Relaxed structures from a DFT study of these cases:
- an As dangling bond (backed by two Ga and one In) with added H near the interface of Al2O3 on In0.5Ga0.5As(110)
- an As dangling bond (backed by two Ga and one In) near the interface of Al2O3 on In0.5Ga0.5As(110)

They can include metastable forms and reference structures, such as a clean host or a free molecule. Learned potentials proposed many of the starting structures, and made any amorphous part.

A periodic cell (Al60As54Ga30H4In24O90, charge +2), relaxed in HSE06:
262
Lattice="11.849 0 0 0 12.4576 0 0.4713 -0.3127 30.4117" pbc="T T T"
As 1.61 4.117 0.136
As 1.58 8.212 0.187
As 7.331 8.267 0.16
As 1.59 12.42 0.319
As 7.811 4.162 0.445
Ga 3.054 6.177 0.477
Ga 9.054 1.924 0.64
Ga 8.88 6.479 0.664
Ga 8.91 10.041 0.709
Ga 2.685 10.277 0.831
As 7.722 12.291 0.807
Ga 2.708 2.079 0.869
H 8.534 12.302 2.089
In 0.171 4.107 2.335
In 0.234 8.196 2.432
In 6.02 8.178 2.436
In 6.075 4.135 2.47
In 0.11 12.328 2.487
As 10.452 2.006 2.636
As 4.423 2.084 2.609
As 4.4 6.131 2.567
As 10.405 6.18 2.566
As 4.369 10.219 2.611
As 10.405 10.21 2.638
In 5.799 12.361 2.649
Ga 8.942 1.954 4.627
As 7.607 4.042 4.602
As 1.641 4.058 4.551
Ga 3.074 6.092 4.634
Ga 8.975 6.125 4.617
As 1.694 8.159 4.609
As 7.572 8.178 4.572
Ga 8.933 10.25 4.633
As 1.675 12.335 4.611
As 7.543 12.336 4.635
Ga 3.008 1.992 4.663
Ga 3.02 10.247 4.687
In 11.892 4.006 6.62
In 11.894 8.153 6.631
As 4.383 1.937 6.729
As 10.309 1.92 6.699
In 5.996 4.001 6.671
As 4.403 6.066 6.713
As 10.306 6.08 6.708
In 5.989 8.144 6.66
As 4.404 10.226 6.733
As 10.309 10.236 6.688
In 5.974 12.318 6.72
In 11.908 12.309 6.665
As 1.613 3.979 8.736
Ga 2.992 6.048 8.732
As 1.627 8.123 8.726
Ga 8.93 10.21 8.732
Ga 2.979 1.91 8.767
Ga 8.938 1.891 8.759
As 7.58 3.968 8.773
Ga 8.932 6.057 8.773
As 7.57 8.128 8.763
Ga 2.994 10.195 8.759
As 1.633 12.278 8.771
As 7.566 12.283 8.792
In 5.952 3.932 10.812
In 11.881 3.943 10.815
As 4.378 6.017 10.794
In 5.967 8.093 10.828
In 11.873 8.104 10.781
As 4.367 10.158 10.827
As 10.28 10.178 10.803
In 11.891 12.243 10.843
In 5.924 12.253 10.82
As 4.347 1.871 10.854
As 10.288 1.863 10.852
As 10.287 6.017 10.871
Ga 2.982 6.03 12.804
Ga 8.852 10.179 12.805
Ga 2.993 1.816 12.92
Ga 8.883 1.782 12.882
As 1.664 3.918 12.892
As 7.551 3.913 12.945
Ga 8.886 6.013 12.915
As 1.608 8.078 12.864
Ga 3.043 10.118 12.898
As 1.655 12.191 12.937
As 7.465 12.219 12.93
As 7.518 8.069 12.955
In 5.673 3.958 14.712
In 11.743 8.038 14.828
As 10.236 10.133 14.807
As 10.338 1.815 14.913
In 11.884 3.904 14.916
As 4.413 1.755 15.045
As 10.231 5.91 15.005
As 4.231 6.078 14.961
As 4.38 10.081 14.999
In 11.854 12.159 14.955
In 6.014 8.04 15.112
In 6.068 12.135 15.156
Ga 2.491 6.31 16.727
Ga 8.872 1.576 16.82
Ga 2.696 9.85 16.785
Ga 8.96 10.159 16.88
Ga 2.959 1.746 17.008
H 6.699 3.541 16.951
As 1.668 12.132 17.019
As 1.59 3.879 17.059
Ga 8.95 5.837 17.127
As 0.969 8.125 17.128
As 7.601 7.953 17.244
As 7.524 12.127 17.34
As 7.935 3.664 17.85
H 3.501 9.437 18.179
O 3.518 6.66 18.277
O 10.37 10.229 18.278
O 0.394 3.708 18.414
O 3.459 1.491 18.921
O 10.668 0.832 19.025
O 10.007 5.624 18.957
O 5.034 4.152 19.072
Al 11.023 11.605 19.206
Al 2.175 0.185 19.372
Al 3.921 5.416 19.43
Al 3.892 8.046 19.368
Al 11.468 4.824 19.458
O 5.288 9.168 19.57
Al 7.109 8.565 19.658
Al 9.826 9.286 19.715
O 8.113 10.009 19.658
O 0.807 11.311 19.832
O 8.878 7.827 19.905
Al 4.096 2.791 19.992
O 6.328 11.667 20.13
Al 11.362 1.905 20.188
Al 6.391 4.087 20.239
O 2.841 4.219 20.187
O 3.268 11.304 20.204
Al 9.009 6.194 20.315
O 2.325 8.446 20.303
O 1.242 1.429 20.374
O 5.942 2.377 20.414
O 4.614 6.72 20.397
Al 4.938 10.686 20.41
O 7.381 5.552 20.54
O 0.747 5.802 20.488
Al 1.919 10.175 20.544
O 11.373 8.691 20.65
O 10.872 3.619 20.689
Al 6.354 0.776 20.822
O 10.122 10.906 20.76
Al 8.128 11.283 20.809
Al 0.863 7.544 20.952
O 8.099 0.621 21.129
O 6.779 8.054 21.405
Al 1.801 4.688 21.525
Al 5.965 6.429 21.539
O 3.616 2.287 21.698
O 10.749 1.27 21.779
O 5.465 4.619 21.787
Al 1.964 1.867 21.902
O 9.911 5.994 21.881
Al 11.242 10.062 21.974
O 5.241 0.479 22.096
O 1.262 10.023 22.174
O 5.026 10.254 22.156
Al 9.063 1.47 22.277
Al 10.221 4.254 22.287
O 7.811 10.564 22.425
O 1.167 3.299 22.501
O 8.785 3.201 22.639
Al 6.516 9.326 22.587
O 2.715 5.536 22.722
O 0.638 7.16 22.727
O 1.478 0.577 23.023
Al 4.878 2.045 23.024
Al 10.702 7.23 23.037
Al 11.535 0.483 23.15
O 5.248 6.684 23.129
O 10.481 8.957 23.159
Al 4.434 5.102 23.305
O 11.101 11.306 23.32
Al 4.794 11.675 23.283
O 9.005 0.493 23.742
O 11.174 4.441 23.742
O 2.955 8.258 23.847
Al 2.021 9.735 23.751
O 6.503 2.015 23.896
Al 2.05 6.692 23.95
O 4.351 3.503 24.043
Al 8.002 11.455 23.997
Al 7.628 3.354 24.148
O 4.142 0.814 24.188
O 6.199 8.787 24.205
O 3.245 10.983 24.174
O 6.301 11.754 24.203
Al 0.509 3.066 24.347
O 11.234 1.631 24.429
Al 4.596 7.714 24.401
Al 2.41 0.639 24.547
O 10.189 6.786 24.643
Al 10.764 10.088 24.608
O 6.944 4.81 24.659
O 2.126 2.332 24.943
O 3.674 6.099 24.907
O 0.739 9.739 24.926
O 8.913 10.321 24.965
Al 6.026 0.709 25.313
Al 9.532 1.339 25.27
Al 11.295 5.406 25.291
O 8.857 2.98 25.374
O 0.971 6.46 25.402
Al 3.755 2.89 25.587
O 12.148 3.914 25.89
Al 6.606 8.561 25.924
O 7.766 0.514 25.964
Al 3.37 11.109 26.02
O 2.106 -0.115 26.088
O 7.577 7.064 26.077
O 4.872 8.235 26.129
Al 9.323 7.091 26.178
Al 6.892 5.372 26.296
O 4.986 11.559 26.316
O 5.049 1.875 26.355
O 10.815 10.371 26.376
Al 3.831 5.69 26.648
O 3.033 4.069 26.746
O 10.248 5.706 26.771
O 2.562 9.78 26.835
Al 0.69 10.007 26.786
Al 9.032 10.154 26.798
O 10.116 1.48 26.911
O 7.183 9.882 26.931
O 5.417 5.498 27.085
Al 9.023 3.117 27.182
Al 1.23 6.886 27.162
Al 1.373 3.736 27.303
O 9.492 8.428 27.299
O 2.947 7.037 27.435
O 7.77 4.373 27.492
Al 3.787 8.633 27.509
O 12.188 8.338 27.592
Al 7.97 0.402 27.737
Al 5.809 10.802 27.699
O 0.981 2.029 27.834
Al 1.796 0.373 27.878
O 0.786 5.345 27.969
O 0.526 11.512 27.971
O 9.119 11.525 27.983
Al 4.995 1.271 28.105
O 6.33 -0.057 28.305
O 3.438 0.592 28.295
Al 11.124 1.916 28.269
O 8.064 2.054 28.272
O 10.443 3.568 28.334
Al 10.9 5.269 28.365
O 4.78 9.652 28.47
Al 10.707 8.303 28.638
Al 10.756 11.531 28.807
Al 6.971 3.381 28.852
O 5.452 2.64 29.028
O 10.529 6.656 29.363
O 10.714 0.763 29.519
O 10.595 9.859 29.503
H 4.597 5.878 29.739

A periodic cell (Al60As54Ga30H4In24O90, charge +1, net moment 1 μB), relaxed in HSE06:
262
Lattice="11.849 0 0 0 12.4576 0 0.4713 -0.3127 30.4117" pbc="T T T"
As 1.627 4.116 0.159
As 1.612 8.215 0.2
As 7.351 8.268 0.182
As 1.613 12.42 0.324
As 7.816 4.152 0.44
Ga 3.079 6.173 0.495
Ga 9.071 1.92 0.651
Ga 8.895 6.471 0.67
Ga 8.934 10.041 0.723
As 7.74 12.29 0.827
Ga 2.728 2.08 0.89
Ga 2.71 10.282 0.853
H 8.556 12.3 2.107
In 0.205 4.107 2.368
In 0.263 8.197 2.447
In 6.105 4.137 2.496
In 6.049 8.185 2.466
In 0.149 12.335 2.506
As 10.477 2.009 2.649
As 4.448 2.089 2.631
As 4.43 6.136 2.585
As 10.43 6.18 2.569
As 4.399 10.228 2.631
As 10.438 10.217 2.648
In 5.831 12.37 2.691
As 1.674 4.068 4.586
As 7.643 4.053 4.624
Ga 9.015 6.136 4.636
As 1.728 8.169 4.625
As 7.609 8.189 4.593
As 1.709 12.348 4.635
Ga 3.047 2.003 4.698
Ga 8.983 1.966 4.664
Ga 3.112 6.102 4.661
Ga 3.056 10.259 4.714
Ga 8.974 10.261 4.657
As 7.582 12.348 4.671
As 10.349 1.938 6.744
In 6.046 4.018 6.712
In 11.938 4.021 6.672
As 4.444 6.082 6.738
As 10.351 6.098 6.723
In 6.033 8.161 6.692
In 11.94 8.172 6.662
As 10.352 10.255 6.71
In 11.951 12.33 6.699
As 4.426 1.957 6.762
As 4.447 10.247 6.756
In 6.021 12.338 6.772
Ga 3.03 1.937 8.816
Ga 8.992 1.922 8.833
As 1.654 4.001 8.788
As 7.626 3.991 8.811
Ga 3.038 6.07 8.77
Ga 8.985 6.075 8.798
As 1.676 8.152 8.752
As 7.624 8.151 8.782
Ga 3.047 10.226 8.797
Ga 8.984 10.234 8.77
As 1.679 12.306 8.797
As 7.62 12.31 8.843
As 4.438 6.038 10.81
In 6.018 8.117 10.849
In 11.934 8.133 10.825
As 4.441 10.199 10.85
As 10.334 10.216 10.839
As 4.395 1.907 10.898
As 10.334 1.895 10.948
In 6.014 3.956 10.874
In 11.935 3.971 10.893
As 10.34 6.048 10.888
In 5.991 12.305 10.891
In 11.948 12.286 10.882
Ga 8.875 10.223 12.832
Ga 3.102 6.023 12.865
Ga 8.93 6.013 12.931
As 1.725 8.094 12.866
Ga 3.107 10.166 12.918
As 1.739 12.241 12.946
Ga 3.07 1.892 12.997
Ga 8.929 1.881 13.018
As 1.71 3.963 12.964
As 7.553 3.953 13.008
As 7.58 8.1 12.954
As 7.516 12.293 13.025
In 11.832 8.08 14.796
As 10.289 10.156 14.8
In 11.896 12.195 14.92
As 4.383 6.026 14.98
As 10.325 5.965 14.973
As 4.439 10.136 15.029
As 4.409 1.908 15.148
As 10.445 1.866 15.052
In 6.015 3.949 15.145
In 12.014 3.968 15.072
In 6.023 8.058 15.064
In 6.002 12.263 15.213
Ga 2.589 6.325 16.657
Ga 2.722 9.921 16.782
Ga 8.998 10.045 16.871
Ga 2.807 1.971 17.038
As 1.672 12.219 16.985
As 7.927 -0.176 17.065
As 7.926 3.708 17.054
Ga 9.025 5.921 17.074
As 1.062 8.157 17.081
As 7.585 7.961 17.211
As 1.498 4.169 17.326
Ga 9.715 1.795 17.427
H 3.482 9.508 18.215
H 7.147 3.807 18.348
O 3.57 6.691 18.253
O 10.373 10.037 18.277
O 10.872 2.898 18.515
O 3.413 1.506 18.914
O 9.972 5.573 18.883
O 10.467 0.571 18.979
O 4.988 4.154 19.125
Al 11.382 4.524 19.172
Al 11.018 11.416 19.171
Al 2.136 0.184 19.328
Al 3.834 5.415 19.41
Al 3.873 8.043 19.37
Al 7.077 8.528 19.639
O 5.279 9.151 19.565
Al 9.779 9.182 19.733
O 8.085 9.969 19.659
O 0.801 11.249 19.783
O 8.803 7.748 19.889
Al 11.201 1.893 20.001
Al 4.025 2.783 19.983
O 6.306 11.705 19.995
O 2.802 4.198 20.223
O 3.25 11.308 20.191
O 1.128 1.416 20.285
Al 9.002 6.109 20.271
O 2.29 8.413 20.29
Al 4.933 10.704 20.349
O 5.952 2.388 20.423
Al 6.246 4.111 20.384
O 0.689 5.745 20.392
O 4.562 6.694 20.416
O 7.353 5.473 20.516
Al 1.923 10.146 20.524
O 11.316 8.62 20.657
O 10.102 10.826 20.743
Al 6.336 0.769 20.788
O 10.958 3.661 20.785
Al 8.145 11.269 20.777
Al 0.806 7.455 20.867
O 8.074 0.604 21.097
O 6.746 8.031 21.404
Al 1.675 4.688 21.495
Al 5.906 6.442 21.562
O 10.682 1.23 21.674
O 3.564 2.222 21.663
Al 1.879 1.858 21.812
O 5.41 4.628 21.864
O 9.836 6 21.881
Al 11.226 10.021 21.961
O 5.239 0.467 22.068
O 1.234 10.021 22.147
O 5.022 10.268 22.101
Al 9.033 1.477 22.24
Al 10.214 4.273 22.27
O 7.78 10.568 22.394
O 1.162 3.275 22.523
O 8.758 3.203 22.619
Al 6.488 9.326 22.562
O 2.635 5.517 22.707
O 0.588 7.131 22.682
O 1.434 0.569 22.965
Al 4.826 2.031 22.997
Al 10.655 7.219 23.003
Al 11.488 0.484 23.059
O 5.185 6.686 23.141
O 10.454 8.949 23.161
Al 4.768 11.669 23.247
Al 4.335 5.109 23.325
O 11.067 11.303 23.285
O 8.964 0.5 23.71
O 11.152 4.455 23.732
Al 1.984 9.73 23.721
O 2.901 8.246 23.833
O 6.457 2.019 23.877
Al 1.978 6.689 23.91
O 4.291 3.487 24.027
Al 7.971 11.46 23.968
O 4.096 0.794 24.148
Al 7.599 3.351 24.122
O 3.229 10.954 24.136
O 6.154 8.798 24.183
O 6.269 11.751 24.182
Al 0.485 3.065 24.305
O 11.194 1.632 24.354
Al 4.537 7.718 24.397
Al 2.359 0.635 24.495
O 10.153 6.784 24.624
Al 10.735 10.098 24.586
O 6.925 4.804 24.653
O 3.618 6.088 24.898
O 0.711 9.749 24.905
O 8.885 10.334 24.945
O 2.081 2.309 24.954
Al 9.525 1.345 25.227
Al 6.004 0.714 25.281
Al 11.259 5.405 25.27
O 8.828 2.974 25.351
O 0.927 6.464 25.386
Al 3.711 2.869 25.57
O 7.733 0.513 25.943
O 12.112 3.905 25.862
Al 6.57 8.558 25.899
O 2.069 -0.134 26.04
Al 3.34 11.097 25.977
O 7.544 7.064 26.062
O 4.835 8.234 26.113
Al 9.292 7.09 26.154
O 5.015 1.861 26.328
Al 6.863 5.366 26.285
O 4.95 11.543 26.295
O 10.787 10.369 26.359
Al 3.796 5.68 26.634
O 3.006 4.056 26.733
O 10.214 5.705 26.755
O 2.535 9.776 26.815
Al 0.664 10.005 26.764
Al 9.003 10.153 26.775
O 10.105 1.475 26.872
O 7.153 9.877 26.907
O 5.385 5.505 27.068
Al 1.198 6.88 27.141
Al 8.997 3.108 27.155
Al 1.339 3.727 27.261
O 9.464 8.427 27.28
O 2.914 7.031 27.423
O 7.74 4.36 27.481
Al 3.753 8.63 27.499
O 12.163 8.336 27.578
Al 7.937 0.393 27.711
Al 5.776 10.793 27.675
Al 1.769 0.374 27.822
O 0.955 2.028 27.815
O 0.759 5.332 27.947
O 0.504 11.515 27.951
O 9.092 11.521 27.965
Al 4.965 1.261 28.078
Al 11.096 1.909 28.243
O 6.299 -0.066 28.282
O 3.402 0.592 28.257
O 8.054 2.039 28.256
O 10.416 3.562 28.308
Al 10.872 5.263 28.344
O 4.757 9.642 28.456
Al 10.678 8.301 28.618
Al 6.963 3.362 28.847
Al 10.732 11.528 28.786
O 5.441 2.622 29.007
O 10.517 6.652 29.345
O 10.699 0.758 29.498
O 10.582 9.858 29.486
H 4.62 5.869 29.752

A periodic cell (Al60As54Ga30H4In24O90), relaxed in r2SCAN:
262
Lattice="11.849 0 0 0 12.4576 0 0.4713 -0.3127 30.4117" pbc="T T T"
As 1.629 4.104 0.134
As 1.612 8.205 0.18
As 7.362 8.289 0.167
As 1.6 12.393 0.325
As 7.839 4.178 0.464
Ga 3.077 6.158 0.475
Ga 9.089 1.937 0.639
Ga 8.905 6.499 0.675
Ga 8.927 10.077 0.722
Ga 2.726 2.058 0.837
Ga 2.713 10.268 0.824
As 7.73 12.315 0.789
H 8.523 12.333 2.08
In 0.213 4.1 2.345
In 0.267 8.196 2.43
In 6.05 8.178 2.444
In 6.104 4.129 2.492
In 0.15 12.319 2.509
As 10.483 2.002 2.64
As 4.44 2.08 2.589
As 4.426 6.128 2.563
As 10.438 6.177 2.563
As 4.394 10.218 2.604
As 10.429 10.21 2.644
In 5.829 12.363 2.668
Ga 8.987 1.948 4.644
As 7.652 4.035 4.612
As 1.685 4.056 4.557
Ga 3.117 6.091 4.636
Ga 9.02 6.12 4.622
As 1.737 8.158 4.604
As 7.616 8.171 4.571
Ga 8.974 10.243 4.644
As 1.722 12.334 4.626
As 7.587 12.331 4.646
Ga 3.054 1.991 4.663
Ga 3.063 10.245 4.691
In 11.942 3.997 6.638
In 11.945 8.149 6.641
As 4.428 1.934 6.726
As 10.349 1.914 6.716
In 6.051 3.994 6.695
As 4.449 6.061 6.703
As 10.35 6.074 6.702
In 6.04 8.139 6.67
As 4.45 10.223 6.729
As 10.352 10.232 6.687
In 0.108 12.307 6.688
In 6.025 12.316 6.745
As 1.671 3.971 8.738
Ga 3.051 6.04 8.73
As 1.691 8.12 8.72
Ga 8.989 10.207 8.743
Ga 3.039 1.906 8.781
Ga 8.998 1.886 8.805
As 7.64 3.961 8.788
Ga 8.992 6.051 8.78
As 7.631 8.124 8.758
Ga 3.055 10.194 8.77
As 1.695 12.276 8.776
As 7.625 12.279 8.807
In 6.016 3.913 10.845
In 11.952 3.929 10.843
As 4.436 6.003 10.769
In 6.02 8.085 10.829
In 11.939 8.104 10.789
As 4.427 10.16 10.826
As 10.347 10.186 10.791
As 4.394 1.861 10.863
As 10.343 1.86 10.897
As 10.355 6.01 10.851
In 5.993 12.258 10.859
In 11.964 12.252 10.868
Ga 3.048 6.006 12.789
Ga 8.919 10.187 12.797
As 1.719 3.904 12.905
Ga 8.96 5.999 12.903
As 1.683 8.065 12.852
As 7.615 8.073 12.906
Ga 3.104 10.118 12.909
Ga 3.065 1.82 12.965
Ga 8.979 1.788 12.988
As 7.63 3.902 12.956
As 1.717 12.185 12.955
As 7.546 12.234 12.956
In 5.739 3.96 14.725
In 11.782 7.998 14.809
As 10.275 10.097 14.794
As 4.358 6.121 14.874
As 10.419 1.822 15.033
In 12.032 3.908 15.034
As 10.284 5.86 14.958
In 6.099 8.059 15.049
As 4.476 10.107 14.977
In 11.887 12.141 14.977
As 4.457 1.78 15.096
In 6.139 12.18 15.197
Ga 2.588 6.248 16.599
Ga 2.76 9.861 16.729
Ga 8.932 9.984 16.836
H 6.936 3.248 16.935
As 1.806 12.205 16.919
Ga 2.871 1.996 17
As 1.096 8.112 17.045
Ga 9.188 1.389 17.138
Ga 9.06 5.782 17.123
As 1.56 4.106 17.213
As 7.589 7.841 17.205
As 7.626 12.02 17.346
As 8.07 3.546 17.924
O 3.58 6.649 18.198
H 3.489 9.438 18.173
O 10.329 9.96 18.231
O 10.133 5.77 18.717
O 10.62 0.57 18.797
O 3.438 1.498 18.91
O 5.02 4.116 19.03
Al 11.033 11.347 19.053
Al 2.273 0.075 19.274
Al 3.886 7.994 19.337
Al 3.895 5.384 19.36
O 11.832 3.136 19.477
Al 11.283 4.723 19.533
O 5.304 9.092 19.536
O 0.828 11.069 19.586
Al 7.121 8.432 19.653
Al 9.784 9.103 19.719
O 8.113 9.885 19.73
O 8.832 7.648 19.855
Al 11.438 1.591 19.974
Al 4.073 2.782 19.985
O 6.338 11.631 20.108
Al 6.399 4.046 20.172
O 2.844 4.212 20.197
O 3.293 11.216 20.164
Al 9.068 5.995 20.336
O 2.295 8.348 20.307
O 1.248 1.016 20.424
O 5.904 2.348 20.411
O 4.58 6.665 20.381
Al 4.968 10.61 20.366
O 7.328 5.53 20.5
O 0.632 5.745 20.522
Al 1.925 10.085 20.478
O 11.307 8.63 20.692
O 10.139 10.899 20.68
Al 6.334 0.747 20.795
O 9.974 4.42 20.761
Al 8.154 11.268 20.759
Al 0.797 7.474 20.962
O 8.086 0.632 21.098
O 6.756 8.009 21.406
Al 1.71 4.63 21.469
Al 5.951 6.378 21.51
O 10.697 1.37 21.647
O 3.55 2.258 21.688
Al 1.899 1.802 21.835
O 5.434 4.565 21.783
Al 11.222 10.111 21.936
O 5.222 0.468 22.084
O 1.24 10.07 22.117
O 5.044 10.225 22.125
Al 9.017 1.587 22.212
O 9.564 6.336 22.19
O 1.058 3.241 22.439
O 7.815 10.581 22.403
Al 9.844 4.584 22.482
Al 6.542 9.304 22.556
O 2.607 5.484 22.719
O 8.627 3.253 22.756
O 0.574 7.208 22.766
Al 4.819 2.036 23.001
O 1.412 0.604 23.058
Al 11.464 0.582 23.065
O 5.186 6.663 23.088
Al 10.631 7.38 23.117
Al 4.36 5.085 23.236
O 10.456 9.092 23.182
Al 4.773 11.647 23.244
O 11.061 11.401 23.267
O 8.945 0.577 23.689
O 11.069 4.557 23.749
Al 1.996 9.743 23.692
O 2.914 8.253 23.806
O 6.405 2.001 23.946
Al 1.996 6.694 23.926
Al 7.974 11.513 23.945
O 4.297 3.507 24.022
O 3.275 10.919 24.138
O 4.073 0.809 24.175
Al 7.499 3.351 24.215
O 6.205 8.765 24.177
O 6.263 11.746 24.2
Al 0.42 3.145 24.268
O 11.145 1.718 24.359
Al 4.565 7.712 24.357
Al 2.341 0.729 24.548
Al 10.749 10.206 24.592
O 6.863 4.832 24.73
O 10.235 6.962 24.772
O 3.639 6.115 24.897
O 0.735 9.834 24.899
O 2.059 2.406 24.961
O 8.901 10.437 24.97
Al 9.479 1.393 25.237
Al 5.958 0.703 25.313
Al 11.257 5.49 25.31
O 8.776 3.017 25.415
O 0.965 6.488 25.425
Al 3.718 2.928 25.575
O 12.086 3.96 25.852
Al 6.572 8.592 25.903
Al 3.353 11.109 25.948
O 7.715 0.548 25.966
O 2.106 -0.091 26.066
O 7.553 7.106 26.123
O 4.831 8.285 26.092
Al 9.299 7.153 26.254
O 4.946 11.605 26.324
O 4.993 1.902 26.363
Al 6.856 5.421 26.354
O 10.801 10.401 26.38
Al 3.808 5.728 26.633
O 3.016 4.108 26.744
O 10.192 5.724 26.809
O 2.545 9.813 26.828
Al 0.68 10.038 26.764
Al 9.008 10.206 26.79
O 10.096 1.5 26.884
O 7.153 9.921 26.911
O 5.382 5.585 27.145
Al 8.992 3.158 27.197
Al 1.34 3.761 27.227
Al 1.218 6.913 27.171
O 2.931 7.07 27.446
O 9.46 8.494 27.368
O 7.738 4.414 27.545
Al 3.769 8.664 27.495
O 12.175 8.372 27.595
Al 7.94 0.433 27.73
Al 5.783 10.835 27.694
Al 1.787 0.41 27.832
O 0.963 2.062 27.794
O 0.769 5.356 27.96
O 0.518 11.556 27.956
O 9.1 11.56 27.995
Al 4.965 1.314 28.111
Al 11.108 1.938 28.237
O 6.3 -0.024 28.311
O 3.4 0.661 28.333
O 8.053 2.078 28.293
O 10.427 3.586 28.341
Al 10.888 5.288 28.381
O 4.767 9.672 28.47
Al 10.709 8.347 28.663
Al 10.751 11.564 28.8
Al 6.965 3.403 28.894
O 5.439 2.668 29.057
O 10.55 6.688 29.383
O 10.723 0.796 29.51
O 10.621 9.905 29.528
H 4.621 5.86 29.747
